DFT results

TiCu₄S₄ (space group I-42m), element: Cu | harmonic phonons in HSE06 (as a correction to r2SCAN's) | 1D u_rms (Cu, 0 K, HSE06): 0.0523 Å | 1D u_rms (Cu, 298 K, HSE06): 0.120 Å
SrCuBS4 (space group I4/mcm), element: Cu | harmonic phonons in HSE06 (as a correction to r2SCAN's) | 1D u_rms (Cu, 0 K, HSE06): 0.0451 Å | 1D u_rms (Cu, 298 K, HSE06): 0.106 Å